Relaxed structures from a DFT study of a C vacancy near the interface of SiO2 on 4H-SiC(1-100)

They can include metastable forms and reference structures, such as a clean host or a free molecule. Learned potentials proposed many of the starting structures, and made any amorphous part.

A periodic cell (C159H8O138Si224), relaxed in HSE06:
529
Lattice="12.3112 10.0772 0 -12.3112 10.0772 0 -0.1149 0.7693 25.09" pbc="T T T"
Si 4.525 5.306 0.143
C 4.606 7.221 0.138
Si -4.691 15.262 0.115
Si -4.684 5.185 0.208
C -4.542 7.091 0.223
C 7.764 7.097 0.168
C -7.692 7.217 0.178
H -9.259 10.042 0.196
H 3.034 10.044 0.185
Si 4.529 15.376 0.193
Si 1.486 5.306 0.331
C 1.494 7.198 0.251
Si -1.553 15.244 0.328
Si 1.476 15.384 0.335
C -1.564 17.136 0.348
C 1.498 17.275 0.252
Si -1.557 5.165 0.38
C -1.57 7.06 0.392
Si 6.167 7.811 1.022
C -6.238 14.686 0.978
Si 3.045 2.801 1.129
C -3.154 4.556 1.149
Si -9.248 7.776 1.148
Si -6.133 7.796 1.085
Si 3.065 7.777 1.132
Si 6.098 12.785 1.149
Si 3.025 12.876 1.133
C -3.162 14.642 1.056
C 6.075 14.67 1.067
Si -3.119 2.712 1.241
Si -0.005 2.661 1.173
C -0.001 4.548 1.192
C 3.056 4.694 1.183
Si -3.099 7.779 1.232
Si -0.025 7.773 1.202
Si 9.216 7.788 1.169
C -9.256 9.644 1.22
C 3.044 9.645 1.208
C -6.123 9.69 1.212
C -3.13 9.684 1.234
C -0.078 9.651 1.22
C 6.171 9.687 1.152
C 9.196 9.679 1.177
Si -0.024 12.739 1.18
Si -6.197 12.815 1.186
C -0.026 14.626 1.185
C 3.031 14.768 1.198
Si -0.03 17.851 1.184
C -0.07 19.729 1.206
Si -3.133 12.811 1.273
C 1.544 2.099 2.037
Si -7.709 10.298 2.048
Si 4.596 10.295 2.025
C -7.746 12.197 2.022
C 1.526 12.176 2.041
C 4.551 12.192 2.009
C -1.56 2.091 2.08
Si -10.804 10.283 2.053
Si -1.587 10.278 2.125
Si 1.501 10.283 2.056
Si 7.668 10.28 2.092
Si 10.727 10.274 2.102
C -1.574 12.173 2.096
C 7.637 12.175 2.074
Si -4.642 10.328 2.166
C -4.671 12.29 2.206
Si 6.264 5.312 2.739
C 6.145 7.183 2.814
Si -3.314 15.368 2.796
Si -6.203 5.225 2.888
Si -3.122 5.218 2.932
Si 3.118 5.261 2.945
C -6.157 7.124 2.873
C 3.068 7.146 2.918
C -3.107 17.232 2.915
C -0.036 17.184 2.942
C 3.052 17.221 2.931
Si 0 5.206 2.961
C -3.098 7.113 2.972
C -0.015 7.104 2.956
Si -0.095 15.286 2.951
Si 3.026 15.335 2.96
Si -1.559 2.706 3.841
Si 1.535 2.712 3.82
C -4.664 4.597 3.811
C -1.565 4.594 3.824
C 1.562 4.601 3.842
C 4.729 4.614 3.784
Si -4.643 7.738 3.832
Si 1.525 7.748 3.83
Si 7.662 7.742 3.791
Si -7.707 7.754 3.796
Si 4.611 7.766 3.774
C -10.806 9.639 3.829
C -7.711 9.641 3.822
C 1.504 9.639 3.83
C 7.671 9.629 3.849
C 4.598 9.652 3.806
Si -7.703 12.798 3.811
Si 1.503 12.79 3.823
Si 4.569 12.791 3.802
Si 7.655 12.786 3.834
C -1.724 14.678 3.802
C 1.469 14.679 3.844
C 4.575 14.682 3.812
Si -1.57 17.812 3.83
Si 1.508 17.825 3.829
Si -1.554 7.73 3.851
C -4.637 9.626 3.888
C -1.569 9.616 3.872
C 10.739 9.625 3.856
Si -1.594 12.788 3.854
Si -4.639 12.851 4.067
Si -0.027 0.185 4.723
C -0.016 2.084 4.708
Si -9.256 10.265 4.707
Si -6.187 10.251 4.74
Si -0.029 10.264 4.732
Si 3.051 10.266 4.7
Si 6.128 10.263 4.707
Si 9.205 10.256 4.733
C -6.215 12.132 4.749
C -9.246 12.167 4.702
C -0.038 12.167 4.715
C 3.04 12.162 4.699
C 6.113 12.158 4.69
C 9.207 12.155 4.717
Si -3.095 10.24 4.769
C -3.075 12.118 4.784
C 7.671 6.992 5.524
Si -4.65 5.221 5.593
Si -1.565 5.22 5.602
Si 1.526 5.221 5.616
Si 4.626 5.217 5.573
C -7.713 7.119 5.581
C -4.641 7.112 5.604
C -1.559 7.109 5.62
C 1.52 7.115 5.61
C 4.605 7.112 5.558
Si -4.632 15.07 5.605
Si -1.603 15.288 5.593
Si 1.493 15.298 5.619
Si 4.585 15.3 5.588
C -1.567 17.177 5.598
C 1.508 17.192 5.609
Si 6.151 7.691 6.446
Si -0.031 2.699 6.482
C -3.102 4.587 6.483
C -0.031 4.588 6.494
C 3.075 4.588 6.484
Si -6.177 7.734 6.486
Si -3.099 7.729 6.505
Si -0.023 7.734 6.506
Si 3.069 7.732 6.477
C -9.266 9.623 6.482
C -6.181 9.617 6.504
C -3.091 9.613 6.53
C -0.023 9.622 6.502
C 3.054 9.622 6.475
C 6.145 9.596 6.467
C 9.204 9.596 6.491
Si -6.207 12.749 6.507
Si -3.072 12.748 6.545
Si -9.263 12.775 6.476
Si -0.034 12.776 6.491
Si 3.044 12.775 6.471
Si 6.127 12.774 6.457
Si 9.211 12.774 6.489
C -6.208 14.63 6.51
C -3.073 14.63 6.544
C -0.057 14.665 6.49
C 3.047 14.667 6.493
C 6.12 14.662 6.466
Si -3.116 17.767 6.465
Si -0.037 17.809 6.498
Si 3.056 17.812 6.484
C -0.033 19.698 6.494
Si 4.6 10.238 7.345
C 4.593 12.138 7.319
C 7.665 12.14 7.345
C -1.562 2.072 7.388
C 1.498 2.071 7.355
Si -7.729 10.242 7.369
Si -4.637 10.246 7.389
Si -1.548 10.247 7.413
Si 7.673 10.242 7.361
Si 10.745 10.245 7.387
Si -10.807 10.253 7.374
Si 1.514 10.253 7.375
C -7.739 12.13 7.355
C -4.644 12.138 7.376
C -1.538 12.14 7.43
C 1.501 12.148 7.356
C 6.152 7.098 8.232
Si 6.122 15.29 8.233
Si -3.099 5.215 8.263
Si -0.043 5.215 8.278
Si 3.065 5.212 8.277
C -6.167 7.103 8.251
C -3.098 7.106 8.277
C -0.033 7.108 8.289
C 3.069 7.107 8.263
Si -6.185 15.285 8.254
Si -3.098 15.288 8.291
Si -0.058 15.292 8.28
Si 3.051 15.29 8.279
C -3.103 17.179 8.258
C -0.042 17.185 8.283
C 3.06 17.184 8.27
Si 1.488 2.686 9.124
C -4.654 4.581 9.091
C 1.496 4.577 9.142
Si -7.69 7.718 9.146
Si 1.519 7.731 9.148
Si 4.629 7.718 9.132
Si 7.677 7.734 9.143
C -7.717 9.599 9.13
C 4.602 9.602 9.112
C 7.683 9.619 9.135
Si -7.724 12.768 9.096
Si -4.646 12.769 9.139
Si 1.489 12.763 9.125
Si 4.595 12.768 9.071
Si 7.665 12.771 9.112
C -4.653 14.655 9.113
C 1.486 14.654 9.143
Si 1.51 17.809 9.149
Si -1.558 2.699 9.177
C -1.579 4.591 9.205
C 4.608 4.581 9.179
Si -4.635 7.734 9.157
Si -1.577 7.733 9.188
C -10.812 9.618 9.152
C -4.629 9.618 9.157
C -1.549 9.62 9.187
C 1.507 9.618 9.152
C 10.756 9.624 9.168
Si -1.549 12.777 9.206
C -1.578 14.669 9.231
C 4.607 14.658 9.161
Si -1.584 17.812 9.176
C -9.265 12.11 9.917
C 3.056 12.111 9.903
C 6.112 12.134 9.946
Si -9.254 10.213 10.01
Si -6.184 10.25 9.998
Si 3.066 10.215 10
Si 6.132 10.252 9.981
Si 9.217 10.262 10.036
C -6.203 12.133 9.966
C -3.111 12.143 10.031
C 9.197 12.145 10.009
C -0.015 2.086 10.101
Si -3.09 10.26 10.053
Si -0.016 10.257 10.087
C -0.004 12.161 10.116
Si -0.024 20.336 10.078
Si -4.662 5.221 10.836
Si 1.485 5.224 10.91
C -7.645 7.1 10.929
C -4.63 7.12 10.938
C 1.522 7.114 10.925
C 4.67 7.102 10.921
C 7.682 7.123 10.928
Si -4.662 15.3 10.853
Si 1.48 15.301 10.91
C 1.516 17.191 10.925
Si -1.593 5.243 11.012
Si 4.648 5.208 10.983
C -1.599 7.136 10.993
Si -1.592 15.323 11.028
Si 4.648 15.284 10.972
C -1.602 17.217 10.986
Si -9.28 12.765 11.61
Si 3.038 12.765 11.6
C 3.031 4.576 11.739
C 6.141 9.669 11.747
Si -6.244 12.742 11.715
Si 6.07 12.742 11.697
C 3.033 14.653 11.731
C -3.191 4.552 11.772
Si -0.027 7.75 11.803
Si 3.114 7.685 11.764
Si -6.135 7.792 11.831
Si 6.178 7.796 11.821
C -9.238 9.556 11.79
C 3.08 9.557 11.782
C -6.173 9.666 11.762
C -3.087 9.683 11.84
C 9.223 9.687 11.826
Si -3.099 12.753 11.8
Si 9.21 12.751 11.779
C -3.191 14.633 11.793
C 6.208 14.613 11.843
Si -0.032 17.828 11.802
Si 3.109 17.761 11.768
Si -0.013 2.741 11.916
C -0.044 4.637 11.919
Si -3.136 7.806 11.873
C -0.014 9.613 11.881
Si -0.007 12.818 11.926
C -6.105 14.615 11.857
C -0.041 14.714 11.928
Si -3.138 17.889 11.864
C -0.019 19.692 11.877
Si -7.722 10.268 12.647
Si 4.596 10.27 12.636
C 1.621 12.118 12.648
C -7.8 12.158 12.588
C -4.707 12.189 12.637
C 4.518 12.159 12.576
C 7.605 12.189 12.62
C 1.612 2.04 12.651
C -1.577 2.078 12.701
Si -10.743 10.212 12.684
Si 1.576 10.212 12.679
Si -4.662 10.322 12.668
Si 7.65 10.324 12.654
C -1.57 12.154 12.714
Si -1.545 10.281 12.789
Si 10.762 10.284 12.781
O -3.615 4.93 13.125
O -3.619 15.008 13.145
O 3.282 6.913 13.216
O 3.278 16.99 13.22
O -0.071 7.091 13.302
O -0.074 17.167 13.301
Si 2.983 5.325 13.439
O 6.386 7.5 13.449
Si 2.988 15.4 13.435
O -5.924 7.494 13.459
O -3.34 7.555 13.504
Si -5.161 14.512 13.518
Si 7.156 14.511 13.504
O -3.341 17.639 13.494
Si 0.08 5.497 13.606
Si 0.086 15.574 13.609
H -1.646 2.468 13.725
H -1.635 12.539 13.74
O 2.117 2.516 13.932
O 2.13 12.59 13.927
O -5 12.901 13.875
O 7.317 12.9 13.859
H 4.636 9.819 14.042
H -7.684 9.817 14.052
Si -8.555 12.848 14.118
Si 3.768 12.847 14.11
O 1.56 5.24 14.182
O -10.582 9.708 14.215
O -4.701 9.718 14.182
O 1.736 9.707 14.208
O 7.61 9.723 14.169
O 1.567 15.315 14.184
O 3.993 4.395 14.314
Si -4.653 8.092 14.329
Si 7.657 8.098 14.321
O 4.004 14.471 14.305
O -1.484 9.825 14.362
O 10.825 9.832 14.357
O -5.672 5.106 14.842
O -0.926 5.088 14.799
O -5.689 15.19 14.848
O -0.915 15.156 14.802
O -8.119 12.163 15.486
O 4.201 12.165 15.48
O 2.798 7.745 15.74
Si 1.769 9.004 15.656
O 2.792 17.819 15.75
Si 1.765 19.079 15.663
O -4.649 7.826 15.924
O 7.655 7.832 15.915
Si -1.118 9.421 15.892
Si -1.123 19.5 15.887
O 0.244 8.536 15.96
O 0.238 18.613 15.96
O -1.288 3.101 16.445
Si -0.972 4.685 16.364
O -7.229 6.414 16.441
Si -0.965 14.765 16.369
Si -6.205 15.241 16.373
Si 6.112 15.241 16.365
O 5.076 6.414 16.463
O -1.291 13.184 16.469
O -2.347 8.686 16.607
O -2.356 18.767 16.596
O -10.018 10.101 16.743
O 2.295 10.109 16.73
Si -8.315 7.53 16.827
Si 3.988 7.532 16.832
O -0.794 10.708 16.791
O 11.512 10.705 16.794
Si -8.111 12.919 16.917
Si 4.204 12.921 16.911
O -6.825 13.868 16.959
O 5.49 13.87 16.951
O 2.956 3.854 17.106
O 0.453 4.93 17.13
O -2.179 5.452 17.094
O -7.678 9.029 17.079
O 4.627 9.028 17.092
O 2.961 13.934 17.105
O 0.459 15.01 17.138
O -2.173 15.549 17.079
O -4.88 5.275 17.238
Si -3.799 8.36 17.235
Si 8.505 8.366 17.227
O -4.878 15.35 17.234
Si -0.617 2.044 17.466
Si -0.609 12.119 17.474
O 0.931 2.43 17.716
Si -8.709 10.152 17.708
Si 3.595 10.158 17.706
O 0.939 12.508 17.714
Si 1.531 3.93 17.839
Si 1.538 14.008 17.843
O -8.12 11.647 17.924
O 4.192 11.65 17.92
Si -3.514 5.54 18.002
O -4.524 9.644 17.962
O 7.78 9.652 17.953
Si -3.507 15.621 17.988
O 3.247 7.118 18.217
O 3.283 17.186 18.223
O -3.635 7.147 18.33
O -3.64 17.227 18.321
O -1.286 2.165 18.923
O -1.265 12.217 18.937
O -3.416 14.448 19.119
O -3.442 4.384 19.151
O -9.107 9.603 19.179
O 3.175 9.614 19.174
O 1.799 4.345 19.374
O 1.806 14.416 19.38
Si 3.324 8.04 19.548
Si -4.298 10.219 19.497
Si 8.012 10.23 19.487
Si -8.966 8.029 19.557
O -2.731 9.805 19.646
O 9.583 9.814 19.619
O -4.426 11.88 19.766
O 7.879 11.888 19.773
O 4.805 7.808 20.134
O -7.499 7.788 20.175
Si -3.757 13.345 20.288
Si 8.543 13.35 20.316
O -0.618 8.194 20.37
O -0.612 18.269 20.36
Si -1.044 2.19 20.523
O 2.078 7.644 20.467
O -5.309 9.338 20.466
O 6.997 9.354 20.455
Si -1.036 12.262 20.538
O 2.082 17.713 20.455
Si -1.641 19.483 20.738
Si -1.647 9.4 20.769
Si 1.194 4.362 20.87
Si 1.203 14.439 20.878
O 0.176 3.118 21.009
Si 6.096 8.108 21.049
O 11.529 10.752 21.035
O 0.187 13.19 21.023
O -2.421 2.813 21.09
O 0.394 5.768 21.055
Si 0.612 7.374 21.077
Si -6.206 8.099 21.084
O -0.793 10.75 21.071
O -2.417 12.898 21.083
O 0.398 15.844 21.055
Si 0.618 17.45 21.071
O 6.93 6.723 21.202
O -5.383 6.71 21.273
O -4.537 14.296 21.386
O 7.777 14.288 21.439
O 9.678 9.01 21.939
O 2.413 4.157 21.95
O -2.633 8.992 21.973
O 2.426 14.25 21.958
Si -4.516 15.762 22.109
Si -4.516 5.671 22.18
O -3.077 16.536 22.322
O -3.076 6.447 22.373
O -6.817 8.406 22.542
O 5.472 8.379 22.509
O 0.631 7.913 22.587
O 0.648 17.995 22.578
Si -2.937 7.908 23.096
O -9.365 9.004 23.148
O 2.925 9.02 23.13
Si -2.936 17.994 23.051
Si 2.728 4.524 23.494
Si 2.734 14.609 23.507
Si -7.829 8.967 23.643
Si 4.468 8.968 23.605
O -5.018 15.58 23.647
O -4.996 5.49 23.733
O 4.065 5.455 23.728
Si 1.4 8.815 23.661
O -11.546 10.318 23.701
O 0.743 10.317 23.709
O 4.975 10.527 23.735
Si 1.415 18.889 23.66
O -7.341 10.529 23.798
O 4.08 15.524 23.774
O 1.444 5.424 23.928
O -4.306 8.252 23.941
O 8.004 8.271 23.888
O -4.665 10.972 23.898
O -1.837 10.968 23.94
O 7.651 11.016 23.866
O 10.498 10.974 23.907
O 1.447 15.512 23.928
H -1.573 15.61 24.005
O -1.663 18.214 24.034
H -1.62 5.525 24.057
O -1.664 8.135 24.078
Si -0.325 1.054 24.58
O 2.877 3.283 24.573
Si -0.343 11.128 24.596
Si -6.125 11.217 24.607
Si 6.175 11.232 24.555
Si 9.074 11.318 24.609
O 2.854 13.36 24.577
Si -3.257 11.296 24.654
O -0.083 2.669 24.784
O -0.109 12.745 24.793
O -6.293 12.825 24.811
O 5.959 12.837 24.753
O 9.088 12.935 24.825
O -3.285 12.909 24.879
